Within LAK on r²SCAN geometries, an In atom (bonded to 4 O at 2.03 to 2.09 Å) in amorphous In-Zn oxide (In:Zn = 2:1) (defect-free, quenched sample 8) (remark: such values missed their lab check, which had only other elements; a learned potential made the glass) is found to have a ¹¹⁵In quadrupolar coupling constant C_Q of 239 MHz.
An In atom (bonded to 5 O; 3.87 Å from the defect) at an O vacancy holding one H (charge -1; as H on metal; the missing O was bonded to 1 Ga and 3 Zn; nearest metals Zn at 1.7 Å, Ga at 2.1 Å, Zn at 2.5 Å, Zn at 2.8 Å and In at 2.8 Å) in non-crystalline In–Ga–Zn oxide with [In]:[Ga]:[Zn] = 2:1:2 was studied in r2SCAN (remark: such values missed their lab check, which had only other elements; a learned potential made the glass; it may ionize in a larger cell; metals trap two of the electrons, and in HSE06 such forms are almost never as stable as charge +1), where its ¹¹⁵In quadrupolar coupling constant C_Q equals -129 MHz and its asymmetry ηQ of the quadrupole coupling tensor equals 0.70.
An In atom (bonded to 6 O; 2.48 Å from the defect) at interstitial H (charge -1; as a hydroxyl; nearest metals In at 2.5 Å, In at 2.6 Å, In at 2.7 Å, In at 2.8 Å and In at 2.9 Å) in amorphous In2O3 (a-In2O3) was studied in HSE06 on r²SCAN geometries (remark: such values missed their lab check, which had only other elements; a learned potential made the glass; it may ionize in a larger cell; metals trap two of the electrons, and in HSE06 such forms are almost never as stable as charge +1; includes a lasting rearrangement of the glass), where its ¹¹⁵In quadrupolar coupling constant C_Q equals 139 MHz.
An In atom (bonded to 5 O; to 6 O without the defect; 2.24 Å from the defect) at an O vacancy (charge +2; the missing O was bonded to 4 In; nearest metals In at 2.2 Å, In at 2.4 Å, In at 2.5 Å, In at 2.5 Å and In at 3.0 Å) in non-crystalline In–Ga–Zn oxide with [In]:[Ga]:[Zn] = 3:2:1 was studied in LAK on r²SCAN geometries (remark: such values missed their lab check, which had only other elements; a learned potential made the glass), where its ¹¹⁵In quadrupolar coupling constant C_Q equals 255 MHz.
An In atom (with a share of the trapped electrons; neighbours O at 2.11, 2.21, 2.21 and 2.57 Å; nearest metal Zn at 2.55 Å; 3.24 Å from the defect) at interstitial H (charge -1; as a hydroxyl; nearest metals Zn at 2.4 Å, Zn at 2.4 Å, Zn at 2.7 Å, Zn at 2.7 Å and Zn at 3.0 Å) in In-Zn-O in the amorphous phase (In:Zn at. ratio 1:5) was studied in r2SCAN (remark: such values missed their lab check, which had only other elements; a learned potential made the glass; it may ionize in a larger cell; metals trap two of the electrons, and in HSE06 such forms are almost never as stable as charge +1; includes a lasting rearrangement of the glass), where its ¹¹⁵In quadrupolar coupling constant C_Q equals -311 MHz and its asymmetry ηQ of the quadrupole coupling tensor equals 0.55.
Within r²SCAN with semicore states, an In atom (bonded to 6 O at 2.07 to 2.38 Å) in amorphous In-Zn oxide (In:Zn = 5:1) (defect-free, quenched sample 4) (remark: such values missed their lab check, which had only other elements; a learned potential made the glass) is found to have a ¹¹⁵In quadrupolar coupling constant C_Q of 202 MHz.
An In atom (bonded to 5 O; 3.14 Å from the defect) at interstitial H (charge +1; as a hydroxyl; nearest metals In at 2.7 Å, In at 2.7 Å, In at 2.9 Å, Zn at 3.1 Å and In at 3.1 Å) in non-crystalline In–Ga–Zn oxide with [In]:[Ga]:[Zn] = 10:1:1 was studied in LAK on r²SCAN geometries (remark: such values missed their lab check, which had only other elements; a learned potential made the glass), where its ¹¹⁵In quadrupolar coupling constant C_Q equals 151 MHz.
Within r2SCAN, an In atom (neighbours O at 2.01, 2.09, 2.09 and 2.11 Å; nearest metal In at 3.11 Å; 2.25 Å from the defect) at an O vacancy (charge +2; the missing O was bonded to 2 In and 2 Zn; nearest metals Zn at 2.1 Å, In at 2.3 Å, In at 2.3 Å, Zn at 2.4 Å and Zn at 3.5 Å) in non-crystalline In–Ga–Zn oxide with [In]:[Ga]:[Zn] = 2:1:3 (remark: such values missed their lab check, which had only other elements; a learned potential made the glass) is found to have a ¹¹⁵In quadrupolar coupling constant C_Q of 343 MHz and an asymmetry ηQ of the quadrupole coupling tensor of 0.76.
Within r2SCAN, an In atom (bonded to 6 O; 3.72 Å from the defect) at an O vacancy (charge 0; the missing O was bonded to 4 In; nearest metals In at 1.7 Å, In at 2.2 Å, In at 2.4 Å, In at 2.8 Å and In at 3.3 Å) in In-Ga-O in the amorphous phase (In:Ga at. ratio 3:1) (remark: such values missed their lab check, which had only other elements; a learned potential made the glass; it may ionize in a larger cell) is found to have a ¹¹⁵In quadrupolar coupling constant C_Q of -210 MHz and an asymmetry ηQ of the quadrupole coupling tensor of 0.54.
An In atom (bonded to 5 O at 2.04 to 2.20 Å) in non-crystalline In–Ga–Zn oxide with [In]:[Ga]:[Zn] = 3:1:1 (quenched structure 6, no defects) was studied in r²SCAN with semicore states (remark: such values missed their lab check, which had only other elements; a learned potential made the glass), where its ¹¹⁵In quadrupolar coupling constant C_Q equals 358 MHz.
Within LAK on r²SCAN geometries, an In atom (bonded to 6 O; to 5 O without the defect; 2.56 Å from the defect) at interstitial H (charge +1; as a hydroxyl; nearest metals In at 2.6 Å, In at 2.6 Å, Zn at 2.7 Å, Zn at 2.7 Å and In at 3.0 Å) in non-crystalline In–Ga–Zn oxide with [In]:[Ga]:[Zn] = 5:1:6 (remark: such values missed their lab check, which had only other elements; a learned potential made the glass) is found to have a ¹¹⁵In quadrupolar coupling constant C_Q of 301 MHz.
Within r²SCAN with semicore states, an In atom (bonded to 4 O at 2.04 to 2.08 Å) in In-Zn-O in the amorphous phase (In:Zn at. ratio 1:3) (quenched structure 7, no defects) (remark: such values missed their lab check, which had only other elements; a learned potential made the glass) is found to have a ¹¹⁵In quadrupolar coupling constant C_Q of -204 MHz.
An In atom (bonded to 6 O; to 5 O without the defect; 3.85 Å from the defect) at interstitial H (charge -1; as a hydroxyl; nearest metals Zn at 2.4 Å, Zn at 2.4 Å, Zn at 2.4 Å, Zn at 2.4 Å and In at 2.5 Å) in In-Zn-O in the amorphous phase (In:Zn at. ratio 1:2) was studied in LAK on r²SCAN geometries (remark: such values missed their lab check, which had only other elements; a learned potential made the glass; it may ionize in a larger cell; metals trap two of the electrons, and in HSE06 such forms are almost never as stable as charge +1), where its ¹¹⁵In quadrupolar coupling constant C_Q equals -165 MHz.
An In atom (with a share of the trapped electrons; neighbours O at 2.14, 2.19, 2.23, 2.27 and 2.44 Å; nearest metal Ga at 3.14 Å; 2.06 Å from the defect) at an O vacancy (charge 0; the missing O was bonded to 2 In and 2 Ga; nearest metals Ga at 1.6 Å, In at 2.1 Å, Ga at 2.2 Å, In at 2.4 Å and Ga at 3.4 Å) in In-Ga-O in the amorphous phase (In:Ga at. ratio 2:1) was studied in r2SCAN (remark: such values missed their lab check, which had only other elements; a learned potential made the glass; the structure isn't a minimum in HSE06; the sign means little, as η is near 1), where its ¹¹⁵In quadrupolar coupling constant C_Q equals 115 MHz and its asymmetry ηQ of the quadrupole coupling tensor equals 1.
Within r2SCAN, an In atom (bonded to 5 O; 3.58 Å from the defect) at an O vacancy (charge 0; the missing O was bonded to 2 Ga; nearest metals Ga at 1.6 Å, Ga at 1.7 Å, Ga at 2.6 Å, In at 3.3 Å and In at 3.5 Å) in amorphous In-Ga oxide (In:Ga = 1:2) (remark: such values missed their lab check, which had only other elements; a learned potential made the glass) is found to have a ¹¹⁵In quadrupolar coupling constant C_Q of -196 MHz and an asymmetry ηQ of the quadrupole coupling tensor of 0.70.
Within r²SCAN with semicore states, an In atom (bonded to 6 O at 2.07 to 2.42 Å) in amorphous In-Ga oxide (In:Ga = 1:5) (defect-free, quenched sample 6) (remark: such values missed their lab check, which had only other elements; a learned potential made the glass) is found to have a ¹¹⁵In quadrupolar coupling constant C_Q of 294 MHz.
An In atom (bonded to 5 O; 2.92 Å from the defect) at two interstitial H from a split H2 (charge 0; as one H on metal and a hydroxyl; the metals nearest to either H are Zn at 1.7 Å, Zn at 2.0 Å, In at 2.5 Å, In at 2.6 Å and In at 2.6 Å) in non-crystalline In–Ga–Zn oxide with [In]:[Ga]:[Zn] = 5:1:3 was studied in LAK on r²SCAN geometries (remark: such values missed their lab check, which had only other elements; a learned potential made the glass), where its ¹¹⁵In quadrupolar coupling constant C_Q equals -228 MHz.
An In atom (bonded to 5 O; to 6 O without the defect; 2.75 Å from the defect) at an O vacancy holding one H (charge -1; as H on metal; the missing O was bonded to 3 In and 1 Zn; nearest metals In at 2.0 Å, In at 2.0 Å, Zn at 2.3 Å, In at 2.7 Å and Zn at 3.2 Å) in amorphous In-Ga-Zn oxide (In:Ga:Zn = 4:2:3) was studied in LAK on r²SCAN geometries (remark: such values missed their lab check, which had only other elements; a learned potential made the glass; it may ionize in a larger cell; metals trap two of the electrons, and in HSE06 such forms are almost never as stable as charge +1), where its ¹¹⁵In quadrupolar coupling constant C_Q equals -157 MHz.
Within HSE06 on r²SCAN geometries, an In atom (bonded to 5 O; 2.93 Å from the defect) at interstitial H (charge -1; as a hydroxyl; nearest metals Zn at 2.5 Å, Zn at 2.6 Å, Zn at 2.7 Å, In at 2.9 Å and Zn at 3.2 Å) in amorphous In-Zn oxide (In:Zn = 1:1) (remark: such values missed their lab check, which had only other elements; a learned potential made the glass; it may ionize in a larger cell; metals trap two of the electrons, and in HSE06 such forms are almost never as stable as charge +1) is found to have a ¹¹⁵In quadrupolar coupling constant C_Q of 317 MHz.
An In atom (with a share of the trapped electrons; neighbours O at 2.17, 2.22 and 2.23 Å; nearest metal Zn at 2.58 Å; 1.42 Å from the defect) at an O vacancy with one H 2.7 Å away (charge -1; as H on metal; the missing O was bonded to 1 In and 3 Zn; the metals nearest to the vacant site are In at 1.4 Å, Zn at 2.2 Å, Zn at 2.4 Å, Zn at 3.0 Å and In at 3.2 Å) in amorphous InGaZnO4 (a-InGaZnO4) was studied in HSE06 on r²SCAN geometries (remark: such values missed their lab check, which had only other elements; a learned potential made the glass; metals trap two of the electrons, and in HSE06 such forms are almost never as stable as charge +1; includes a lasting rearrangement of the glass), where its ¹¹⁵In quadrupolar coupling constant C_Q equals -297 MHz and its asymmetry ηQ of the quadrupole coupling tensor equals 0.45.
An In atom (bonded to 5 O at 2.03 to 2.48 Å) in non-crystalline In–Ga–Zn oxide with [In]:[Ga]:[Zn] = 1:1:4 (quenched structure 6, no defects) was studied in LAK on r²SCAN geometries (remark: such values missed their lab check, which had only other elements; a learned potential made the glass), where its ¹¹⁵In quadrupolar coupling constant C_Q equals -269 MHz.
Within r2SCAN, an In atom (bonded to 6 O; 2.78 Å from the defect) at interstitial H (charge -1; as a hydroxyl; nearest metals In at 2.4 Å, Ga at 2.6 Å, In at 2.8 Å, Ga at 3.1 Å and Ga at 3.3 Å) in In-Ga-O in the amorphous phase (In:Ga at. ratio 1:1) (remark: such values missed their lab check, which had only other elements; a learned potential made the glass; metals trap two of the electrons, and in HSE06 such forms are almost never as stable as charge +1) is found to have a ¹¹⁵In quadrupolar coupling constant C_Q of -215 MHz and an asymmetry ηQ of the quadrupole coupling tensor of 0.55.
An In atom (bonded to 5 O; 3.28 Å from the defect) at an O vacancy (charge 0; the missing O was bonded to 1 In, 1 Ga and 1 Zn; nearest metals In at 1.8 Å, Ga at 2.0 Å, Zn at 2.2 Å, In at 3.3 Å and In at 3.5 Å) in non-crystalline In–Ga–Zn oxide with [In]:[Ga]:[Zn] = 2:3:1 was studied in HSE06 on r²SCAN geometries (remark: such values missed their lab check, which had only other elements; a learned potential made the glass; includes a lasting rearrangement of the glass; the sign means little, as η is near 1), where its ¹¹⁵In quadrupolar coupling constant C_Q equals -135 MHz.
Within LAK on r²SCAN geometries, an In atom (with a share of the trapped electrons; neighbours O at 2.18, 2.19, 2.23 and 2.56 Å; nearest metal In at 2.95 Å; 1.73 Å from the defect) at an O vacancy with one H 3.5 Å away (charge -1; as H on metal; the missing O was bonded to 2 In and 1 Ga; the metals nearest to the vacant site are In at 1.7 Å, In at 1.8 Å, In at 2.1 Å, In at 3.0 Å and In at 3.6 Å) in non-crystalline In–Ga–Zn oxide with [In]:[Ga]:[Zn] = 4:1:1 (remark: such values missed their lab check, which had only other elements; a learned potential made the glass; it may ionize in a larger cell; metals trap two of the electrons, and in HSE06 such forms are almost never as stable as charge +1) is found to have a ¹¹⁵In quadrupolar coupling constant C_Q of 198 MHz and an asymmetry ηQ of the quadrupole coupling tensor of 0.67.